First-principles data

Crystal	Space group	Theory	Result
AlTi7N8	Fm-3m	r²SCAN	bulk modulus B 293 GPa
CsBa4O4	Cmcm	r2SCAN+rVV10	atomic volume 30.8 Å³/atom